Simulation summary

[r²SCAN+rVV10] a shorted capacitor of wurtzite Al0.67Sc0.33N (0001) between Ti-ended TiN(111) electrodes, 8 cation planes thick, ordered alloy with zigzag chains of the rarer cation, rock-salt TiN strained to fit the film, single domain, with Si in place of all the outermost cations at its top interface, polarized away from the top interface, planes counted from the interface that the polarization points away from (remark: not checked against measurements; the electrode is strained by up to 5.6%; an interface reacted): N(E_F) in cation plane 7 = 0.0050 per eV per cation, N(E_F) in cation plane 8 = 0.019 per eV per cation
[r²SCAN+rVV10] metal–ferroelectric–metal stack (P4mm PbZr0.5Ti0.5O3 (001) film, NiAl (001) electrodes with Ni termination, short-circuited), 17 cation planes thick, ending in (Zr,Ti)O2, ordered alloy, CsCl-type NiAl strained to fit the film, abrupt single-domain model, planes counted from the interface that the polarization points away from (remark: not checked against measurements): N(E_F) in cation plane 7 = 2.2e-06 per eV per cation, N(E_F) in cation plane 8 = 5.2e-07 per eV per cation, N(E_F) in cation plane 9 = 7.5e-07 per eV per cation, N(E_F) in cation plane 10 = 1.3e-06 per eV per cation, N(E_F) in cation plane 11 = 1.6e-05 per eV per cation, N(E_F) in cation plane 12 = 3e-05 per eV per cation
[r²SCAN+rVV10] a shorted capacitor of polar (Pca21) Hf0.5Zr0.5O2 (001) between V(110) electrodes, 8 cation planes thick, ordered alloy, bcc V strained to fit the film, abrupt single-domain model, polarization counted from cubic fluorite, polarized from bottom to top, with one O moved from the film's outermost layer into the electrode at the bottom interface, one per 79 Å², neutral cell, planes counted from the interface that the polarization points away from (remark: not checked against measurements): N(E_F) in cation plane 7 = 0.034 per eV per cation, N(E_F) in cation plane 8 = 0.31 per eV per cation